When monoclinic yttrium ruthenium oxide (Y2RuO6) [P21/c, no. 14] is calculated with r2SCAN, the incompressibility is 84 GPa.

When monoclinic lanthanum yttrium oxide (La11Y5O24) [C2, no. 5] is calculated with r2SCAN, the incompressibility is 124 GPa.

We ran r2SCAN on orthorhombic ordered Ba0.5Sr0.5CuAs2 [Amm2, no. 38] and found that its incompressibility is 65 GPa.

When monoclinic boron disulfide [P21/c, no. 14] is calculated with r²SCAN+rVV10, the incompressibility is 18 GPa.

We ran r2SCAN on monoclinic lanthanum bismuth oxide (La3BiO3) [C2/m, no. 12] and found that its incompressibility is 83 GPa.

We ran r2SCAN on triclinic intermetallic Ni2Pd13 [P-1, no. 2] and found that its incompressibility is 181 GPa.

We ran r2SCAN on rhombohedral copper magnesium selenide (Cu2MgSe2) [R-3m, no. 166] and found that its incompressibility is 76 GPa.

We ran r2SCAN on AgScP2O7 [C2] and found that its incompressibility is 133 GPa.

We ran r²SCAN+rVV10 on orthorhombic KNb2PS10 [Pca21, no. 29] and found that its incompressibility is 23 GPa.

When orthorhombic dipotassium pentasulfide [P212121, no. 19] is calculated with r²SCAN+rVV10, the incompressibility is 18 GPa.

We ran r2SCAN on orthorhombic intermetallic Ba2PtCuAl4 [Amm2, no. 38] and found that its incompressibility is 55 GPa.

We ran r2SCAN on orthorhombic molybdenum manganese silicide (Mo5Mn5Si6) [Amm2, no. 38] and found that its incompressibility is 187 GPa.

When cubic molybdenum nickel platinum nitride (Mo3NiPtN) [P213, no. 198] is calculated with r2SCAN, the incompressibility is 305 GPa.

When monoclinic erbium ruthenium carbide (Er10Ru10C19) [Cm, no. 8] is calculated with r2SCAN, the incompressibility is 203 GPa.

When tetragonal barium neodymium manganese oxide (BaNd2Mn2O7) [I4/mmm, no. 139] is calculated with r²SCAN+U, the incompressibility is 158 GPa.

When monoclinic scandium vanadium oxide (ScV3O9) [C2/c, no. 15] is calculated with r2SCAN, the incompressibility is 34 GPa.

When LaZrAl4 [F-43m] is calculated with r2SCAN, the incompressibility is 90 GPa.

When orthorhombic intermetallic LaFeRu [Imma, no. 74] is calculated with r2SCAN, the incompressibility is 114 GPa.

When hexagonal yttrium copper germanide (YCuGe) [P63/mmc, no. 194] is calculated with r2SCAN, the incompressibility is 96 GPa.

When tetragonal intermetallic RuGa3 [P42/mnm, no. 136] is calculated with r2SCAN, the incompressibility is 123 GPa.

We ran r2SCAN on trigonal hafnium titanium arsenide (Hf2TiAs3) [P-3m1, no. 164] and found that its incompressibility is 116 GPa.

When orthorhombic Ge3O4 [Pbam, no. 55] is calculated with r2SCAN, the incompressibility is 77 GPa.

When V5Fe4P4 [I4/m] is calculated with r2SCAN, the incompressibility is 193 GPa.

When tetragonal intermetallic VPt12Zn3 [P4/mmm, no. 123] is calculated with r2SCAN, the incompressibility is 241 GPa.

We ran r2SCAN on Th6Mn23-type Y6Fe23 [Fm-3m] and found that its incompressibility is 117 GPa.

When tetragonal calcium lanthanum gallium oxide (CaLa2GaO) [P4/mmm, no. 123] is calculated with r2SCAN, the incompressibility is 67 GPa.

We ran r²SCAN+U on triclinic Ca2FeTeO6 [P-1, no. 2] and found that its incompressibility is 137 GPa.

When Sr2Cu3AgP4 [P-4m2] is calculated with r2SCAN, the incompressibility is 90 GPa.

We ran r2SCAN on rhombohedral magnesium hafnium tin oxide (Mg2HfSnO6) [R3, no. 146] and found that its incompressibility is 175 GPa.

When tetragonal calcium zinc germanide (CaZn4Ge3) [P4/mmm, no. 123] is calculated with r2SCAN, the incompressibility is 70 GPa.

When orthorhombic intermetallic Sc5Rh6Cu [Immm, no. 71] is calculated with r2SCAN, the incompressibility is 155 GPa.

When tetragonal ordered Hf1.5Ti0.5Pd [P4mm, no. 99] is calculated with r2SCAN, the incompressibility is 145 GPa.